A-lanthanum oxide, hafnium at the lanthanum position complexed with aluminum at the lanthanum position (HfLa–AlLa), charge +1, C1 but nearly Cs symmetry, local vibrational mode: the 4th highest of 5 by DFT (r2SCAN) -> proportion of the vibrational mode's kinetic energy carried by an O neighbour 1.81 Å away from the Al of the defect (greater share of 2 such neighbours) 0.29, fractional contribution to the mode's kinetic energy from the smaller contributor of 2 oxygen atoms 1.81 Å from the defect's aluminum 0.24, fraction of the mode's kinetic energy localized on the defect's Al atom 0.11, fraction of the mode's kinetic energy on a nearby O atom (larger contribution of 2 such atoms) 0.08, fractional contribution of a nearby oxygen atom to the kinetic energy of the mode (lesser of 2 such contributions) 0.07, modal KE fraction (O neighbour, 1.78 Å from defect Al) 0.05
gallium nitride, interstitial lithium complexed with boron at the gallium position (Li_i–B_Ga), charge +1, Cs symmetry, local vibrational mode: the 7th highest of 9, in a phonon gap by DFT (r2SCAN) -> fraction of the mode's kinetic energy localized on the defect's B atom 0.30, modal KE fraction (N neighbour, 1.79 Å from defect B) 0.18, modal KE fraction (N neighbour, 1.69 Å from defect B) 0.11, modal KE fraction (N neighbour, 1.67 Å from defect B) 0.10, modal KE fraction (N neighbour, 1.58 Å from defect B) 0.09, fraction of the mode's kinetic energy localized on the defect's Li atom 0.03
zinc-blende InP (space group F-43m), P on In's site next to P on In's site, charge 0, C1 symmetry, local vibrational mode: the 8th highest of 15 found about its light atoms, mostly of atoms other than the defect's P and P, in a phonon gap by DFT (r2SCAN) (remark: further local modes may be missing) -> squared amplitude of the mode's normalized mass-weighted eigenvector on one P atom 2.22 Å from the defect's P 0.61, squared amplitude of the mode's normalized mass-weighted eigenvector on one P atom 2.19 Å from the defect's P 0.11, squared amplitude of the normalized mass-weighted eigenvector on an In atom close to the defect 0.07, squared amplitude of the mode's normalized mass-weighted eigenvector on one P atom 2.29 Å from the defect's P 0.03, squared mass-weighted eigenvector weight on the defect's P having the shorter P-P nearest-neighbor distance 0.02
gallium arsenide, gallium vacancy complexed with oxygen at the arsenic position (VGa–OAs), charge -2, C3v symmetry, local vibrational mode: the only one, 2-fold degenerate by DFT (r2SCAN) (remark: the cell may be too small) -> fraction of the mode's kinetic energy localized on the defect's O atom 0.92, maximum kinetic energy distribution (KED) fraction among the 3 gallium atoms 2.01 Å from the defect's oxygen 0.02, fraction of the mode's kinetic energy on a Ga atom 2.01 Å from the defect's O atom (2nd largest fraction among 3 such atoms) 0.02, kinetic energy fraction of the mode localised on the 3rd largest contributor of the 3 Ga neighbours at 2.01 Å from the defect O 0.02
gallium antimonide, interstitial hydrogen complexed with interstitial hydrogen (H_i–H_i), charge 0, C1 but nearly Cs symmetry, local vibrational mode: the highest of 4, mainly a stretch of H-H by DFT (r2SCAN) -> proportion of the vibrational mode's kinetic energy carried by the other atom of the defect's H pair 0.50, fraction of the mode's kinetic energy on one of the two H atoms of the defect 0.50, vibration angle from a ⟨100⟩ direction for the other defect H atom 24 deg
boron nitride (space group F-43m), interstitial hydrogen complexed with carbon at the nitrogen position (H_i–C_N), charge 0, Cs symmetry, local vibrational mode: the highest of 2, mainly a stretch of C-H by DFT (r2SCAN) -> fraction of the mode's kinetic energy localized on the defect's H atom 0.93, fraction of the mode's kinetic energy localized on the defect's C atom 0.07, vibration angle of the defect's H atom from a ⟨100⟩ direction 7 deg
magnesium oxide, oxygen vacancy complexed with boron at the magnesium position (VO–BMg), charge 0, Cs symmetry, local vibrational mode: the highest of 2 by DFT (r2SCAN) -> fraction of the mode's kinetic energy localized on the defect's B atom 0.52, proportion of the vibrational mode's kinetic energy carried by an O neighbour 1.52 Å away from the B of the defect (greater share of 2 such neighbours) 0.16, fractional contribution to the mode's kinetic energy from the smaller contributor of 2 oxygen atoms 1.52 Å from the defect's boron 0.12, vibration angle of the defect's B atom from a ⟨111⟩ direction 17 deg
rhombohedral lanthanum aluminate, interstitial hydrogen complexed with calcium at the lanthanum position (H_i–Ca_La), charge 0, C1 symmetry, local vibrational mode: the 2nd highest of 3, a bend or wag of H across its bond to O by DFT (r2SCAN) -> fraction of the mode's kinetic energy localized on the defect's H atom 0.95, modal KE fraction (O neighbour, 0.99 Å from defect H) 0.02, angle between the c axis and the displacement of the defect H atom 76 deg
m-hafnium oxide, tantalum at the hafnium position complexed with silicon at the hafnium position (TaHf–SiHf), charge 0, C1 symmetry, local vibrational mode: the 2nd highest of 2, mainly a stretch of O-Si by DFT (r2SCAN) (remark: may lie within the host's longitudinal optical band) -> modal KE fraction (O neighbour, 1.67 Å from defect Si) 0.62, fraction of the mode's kinetic energy localized on the defect's Si atom 0.20
aluminum arsenide, silicon at the aluminum position complexed with silicon at the aluminum position (SiAl–SiAl), charge 0, Cs symmetry, local vibrational mode: the highest of 6 found about its light atoms by DFT (r2SCAN) (remark: the defect has a further local mode, which wasn't calculated; may lie within the host's longitudinal optical band) -> proportion of the vibrational mode's kinetic energy carried by the defect Si with the smaller separation from its closest As 0.54, modal KE fraction (As neighbour, 2.34 Å from defect Si) 0.06, modal KE fraction (As neighbour, 2.40 Å from defect Si) 0.02, squared amplitude of the normalized mass-weighted eigenvector on an Al atom close to the defect 0.02, angle of the eigenvector on the defect's Si relative to ⟨110⟩, for the Si with the shorter nearest Si–As separation 16 deg
α-calcium fluoride, interstitial hydrogen complexed with sodium at the calcium position (H_i–Na_Ca), charge 0, C2v symmetry, local vibrational mode: the highest of 4, an asymmetric F-H-F stretch by DFT (r2SCAN) -> fraction of the mode's kinetic energy localized on the defect's H atom 0.96, vibration angle of the defect's H atom from a ⟨100⟩ direction 0 deg
gallium phosphide, interstitial hydrogen complexed with the phosphorus vacancy (H_i–V_P), charge 0, C2v symmetry, local vibrational mode: the 3rd highest of 3, a bend or wag of H across its bonds to Ga and Ga by DFT (r2SCAN) (remark: the cell may be too small; may depend on the cell's size and k-points) -> fraction of the mode's kinetic energy localized on the defect's H atom 0.98, vibration angle of the defect's H atom from a ⟨110⟩ direction 1 deg